Simulation summary

the reaction CH3NC(CH3)NC* → CH2NC(CH3)NC* + H* on Ru(10-15) by RPBE//rev-vdW-DF2 (remark: not checked against measurements) -> reaction energy relative to isolated adsorbed species, without coadsorbate interactions -0.14 eV
single Li adatom on freestanding 1H-MoS<sub>2</sub> monolayer with a vertical O_S + O_S substitutional pair by rev-vdW-DF2 on r2SCAN+rVV10 geometries (remark: the same calculation in r2SCAN+rVV10 missed its lab check) -> binding energy at the global-minimum site with respect to the free atom, positive if bound 2.18 eV, energy at the top of the pass-through barrier, relative to the atom far from the sheet 3.36 eV, most favourable site energy, adatom on the perfect sheet taken as zero -0.45 eV, energy change from an adatom on the pristine sheet to the transition state for crossing the sheet 5.09 eV
MoO<sub>2</sub>Br<sub>2</sub>(ads) → MoOBr<sub>2</sub>(ads) + O(ads) on the Mo(110) surface by optB88-vdW//rev-vdW-DF2 (remark: the same calculation in rev-vdW-DF2 missed its lab check; it probably has a faster way to split; further bonds break past the saddle) -> intrinsic activation energy of the surface step, from the adsorbed reactant 0.34 eV, energy of the activated complex relative to the reactant in the gas phase -5.03 eV
ruthenium monoaluminide [#221], constant hydrostatic P = −2 GPa, tension ∥ [111], other σ<sub>ij</sub> relaxed, σ and ε referenced to the state under P alone by GGA-PBEsol (remark: past the first instability in r2SCAN) -> true axial stress σ<sub>t</sub> under 15% tensile strain 23.1 GPa, true axial stress σ<sub>t</sub> under 17.5% tensile strain 23.3 GPa, true axial stress σ<sub>t</sub> under 20% tensile strain 23.0 GPa, true axial stress σ<sub>t</sub> under 22.5% tensile strain 22.9 GPa, true axial stress σ<sub>t</sub> under 25% tensile strain 23.0 GPa, true axial stress σ<sub>t</sub> under 27.5% tensile strain 23.0 GPa
SrZrO<sub>3</sub> perovskite, film orientation: (111), biaxial strain: +2%, SG: P21/c, axes: pseudocubic, a ≤ b ≤ c by PBEsol on r2SCAN+rVV10 geometries (remark: not checked against measurements) -> average BEC of Sr along a 2.50 e, mean strontium dynamical effective charge along the b axis 2.50 e, ⟨Z*<sub>cc</sub>⟩ of Sr 2.46 e, average BEC of Zr along a 5.95 e, mean zirconium dynamical effective charge along the b axis 5.95 e, ⟨Z*<sub>cc</sub>⟩ of Zr 5.95 e
thermal IrSi ALD on IrSi(011) (Si termination, b < a < c) with Ir(CH<sub>2</sub>CHCH<sub>2</sub>)<sub>3</sub> precursor followed by SiH<sub>3</sub>CH<sub>3</sub> co-reactant, doses: 10 Pa for 2 s then 100 Pa for 10 s, with 5 s purges by a mean-field microkinetic model on optB88-vdW//rev-vdW-DF2 (worse than guessing on published processes) (remark: this model missed its lab check; growth from the precursor alone may be false; the model has no sink for the precursor's carbon, so any that stays limits growth; unlimited, CVD-like growth from an endless supply of gas, off the film's composition, with solid C favoured; the amount may depend on the film's assumed reach) -> net Ir deposition per ALD cycle at 300 °C 8.9 atoms/nm², net Si deposition per ALD cycle at 300 °C 15 atoms/nm²
I atom elimination from SnCl<sub>3</sub>I upon gas-phase electron capture to leave the SnCl<sub>3</sub>⁻ anion by r2SCAN-D4//ωB97X-D3(BJ) (remark: not checked against measurements) -> thermodynamic threshold energy at 0 K -1.64 eV
transition state in the aqueous cleavage of the Si-O bond of Si(CH3)3-OSi(OH)3 (a cluster model of a silylated oxide or low-k film) by water (helped by NH3), 3 further explicit waters, etchant at 1 mol/L, direct path with no adduct; at this point: Si-O forms, Si-O breaks and H transfer by B3LYP-D4/C-PCM -> internuclear distance of the scissile Si–O bond to the leaving group 1.927 Å, magnitude of the unstable-mode frequency 708 cm⁻¹, interatomic distance r(Si-O) for the developing bond 1.977 Å, ∠(incoming group···central atom–leaving group) 177 degrees
manganese–zirconium neutral-atom pair in isolation, lowest-lying electronic state obtained by scalar-relativistic r2SCAN -> energy of the highest occupied orbital at an internuclear distance of 0.6 Å -2.83 eV, energy of the highest occupied orbital at an internuclear distance of 0.7 Å -2.91 eV, energy of the highest occupied orbital at an internuclear distance of 0.8 Å -3.08 eV, energy of the highest occupied orbital at an internuclear distance of 0.9 Å -3.00 eV, energy of the highest occupied orbital at an internuclear distance of 1 Å -2.96 eV, energy of the highest occupied orbital at an internuclear distance of 1.1 Å -2.96 eV
a-In–Ga–Zn–O with cation ratio In:Ga:Zn = 1:1:2, Zn atom (bonded to 4 O at 1.83 to 2.21 Å), defect-free, melt-quenched sample 1 by LAK on r2SCAN geometries (remark: such values missed their lab check; a learned potential made the glass) -> ⁶⁷Zn NQCC (C_Q) -35.4 MHz
bare cubic TaN(100), distorted, surface Ta atom (bonded to H and 5 N, and to Si of the adsorbate; 0.6 Å below the adsorbate-free surface's top heavy atom; one of 2 alike) beside reacted Si2H6 (split into 2 × SiH3 (on Ta)), coverage 0.65 per nm² by RPBE ΔSCF on r2SCAN+rVV10 geometries (remark: its lab check passed, but had no case like this; the thin slab distorts; the surface is metastable, as it has a lower form; the slab is probably too thin, so it may be 0.4 eV off; other products may be lower) -> Ta 4f7/2 BE shift from the substrate signal -0.26 eV
beta-trisilicon tetranitride [#176], carbon interstitial defect (C<sub>i</sub>), total magnetization (μB): 0 for q = +2, 1 for q = +1 by HISS (remark: such barriers missed their lab check, and real ones can be far lower) -> classical thermal barrier for hole capture from the 1D configuration-coordinate model, starting charge state +1 0.02 eV, ΔE<sub>b</sub> for h⁺ capture (Marcus), initial charge state +1 0.01 eV
gas-phase reaction InCl2(OSiH3) → InCl(OSiH3) + Cl by CCSD(T)//PBE0-D3(BJ) (remark: not checked against measurements) -> reaction enthalpy for bond cleavage at 298 K 356.0 kJ mol⁻¹
H-terminated AlN(0001), reaction Ga(CH3)3(g) + H* → Ga(CH3)2* + CH4(g) (exchange with a surface group; the molecule's C atom bonds to the surface group's H atom, and the rest of the molecule stays on the surface) at a surface Al atom, H adatoms at 0.75 per surface atom, 1.00 nm² cell by rev-vdW-DF2//r2SCAN+rVV10 (remark: not checked against measurements; other bonds change too; the product isn't quite the equation's) -> reverse reaction barrier relative to the adsorbed product state 1.22 eV
gas-phase ion-pair formation e⁻ + IrCp(CO)(py) → IrCp(CO)⁻ + pyridine⁺ + e⁻, py: pyridine by r2SCAN-D4//ωB97X-D3(BJ) (remark: not checked against measurements) -> thermodynamic threshold energy at 0 K 9.06 eV
F<sub>2</sub> adsorbed on hydroxylated anatase TiO<sub>2</sub>(001) with 4.7 × 10¹⁴ terminal OH per cm², 0.78 intact molecules per nm² by r2SCAN+rVV10 (remark: the real surface's reconstruction is left out; at best metastable, as a reacted form is lower in r2SCAN+rVV10) -> deformation energy of the surface 0.04 eV, adsorbate deformation energy 0.11 eV, interaction energy of the strained adsorbate and surface in the distortion/interaction analysis -0.40 eV, non-local van der Waals contribution to the adsorption energy -0.09 eV, ΔZPE_ads 0.02 eV, harmonic wavenumber of the highest-frequency adsorbate mode 697 cm⁻¹
gas-phase dissociation Ge(OEt)4 → Ge(OEt)3 + OEt by ωB97M-V//ωB97X-D3(BJ) (remark: not checked against measurements; a structure keeps a stray imaginary mode) -> D_0 3.86 eV
Si(111) with one H on each top Si atom, etch step I2(g) → I (on its neighbour I) + I (on the site's own Ge), with the surface's Ge-I parted, which frees I2 (the first reaction of I2 near the Ge-Si back bond of (*Si)GeI3), 1.15 nm² supercell by rev-vdW-DF2//r2SCAN+rVV10 (remark: not checked against measurements) -> E<sub>ads</sub> before reaction (negative = bound) -0.58 eV, reaction energy from the separated reactants to the product -0.57 eV
α-cristobalite SiO<sub>2</sub>(101) surface with a single-silanol density of 4.9 nm⁻², reaction O-SiMe3* + BCl3 → O-BCl2* + SiMe3Cl (inhibitor's displacement; following O-H* + SiMe3(NMe2) → O-SiMe3* + HNMe2; the grafted Si is bonded to one O of the surface), 1.63 nm² supercell by transition-state theory on HSE06-D3(BJ)//r2SCAN+rVV10 (remark: not checked against measurements) -> lg(r/s⁻¹) per free surface site, gas → TS, 1 Torr, 100 °C -18.4, lg(r/s⁻¹) per free surface site, gas → TS, 1 Torr, 200 °C -14.7, lg(r/s⁻¹) per free surface site, gas → TS, 1 Torr, 300 °C -12.2, lg(r/s⁻¹) per free surface site, gas → TS, 1 Torr, 400 °C -10.5, log10 of the rate constant in s⁻¹ from the adsorbed state at 100 °C -14.9, log10 of the rate constant in s⁻¹ from the adsorbed state at 200 °C -9.4
SiHI<sub>2</sub>(ads) → SiI<sub>2</sub>(ads) + H(ads) on Si-terminated tetragonal MoSi<sub>2</sub>(112) by harmonic transition-state theory on RPBE//rev-vdW-DF2 (remark: a pose with a barely broken bond is lower) -> common logarithm of the rate constant of the back reaction in s⁻¹ per site, at 300 °C and unit coverages 6.2
Bi-substituted 3C-SiC (F-43m) at a doping level of 1.8×10²¹ atoms/cm³ (3.7% of C lattice positions), periodic dopants in charge state q = 0, undoped lattice parameters from r2SCAN, w/o SOC by HSE06 on r2SCAN geometries (remark: not checked against measurements) -> cell volume times rms matrix element of the dopant potential between conduction states separated by 0.96 Å⁻¹ and lying 0.89 eV from the band edge 150 eV Å³
monoclinic HfO2 [P21/c], Al on Hf's site next to F on O's site, charge +1, spin 1/2, on the O site with 3 Hf at a mean 2.08 Å, about C1 symmetry, nucleus: F with 2 Hf at 2.21 Å and 1 Al at 2.35 Å, part of the defect, 2.63 Å from the atom with the most spin by HSE (remark: a lower, rearranged state exists; in a test radical the isotropic part was over 25% off the all-electron value) -> ¹⁹F principal hyperfine coupling constant (smallest in magnitude) -10.8 MHz, middle-magnitude ¹⁹F HFC tensor principal component -10.9 MHz, largest-magnitude principal value of the ¹⁹F hyperfine tensor 19.5 MHz, core-electron contribution A<sub>1c</sub> to the ¹⁹F Fermi contact term -4.87 MHz
Au adatom on free-standing O-doped 1H-MoS<sub>2</sub> monolayer (one upper-face S replaced by O), at its adsorption site for approach from above by r2SCAN+rVV10 (remark: this method missed its lab check) -> out-of-plane position relative to the sheet centre plane 3.48 Å
a-In-Ga-O (cation ratio In:Ga = 1:5), O atom (bonded to 2 Ga; to 3 Ga without the defect; 2.45 Å from the defect) at interstitial H (charge -1; as H on metal; nearest metals Ga at 1.6 Å, Ga at 2.0 Å, Ga at 2.4 Å, In at 3.1 Å and Ga at 3.2 Å) by r²SCAN (remark: such values missed their lab check; a learned potential made the glass; usually not the lowest form at this charge) -> ¹⁷O QCC (C_Q) -6.33 MHz, η<sub>Q</sub> 0.49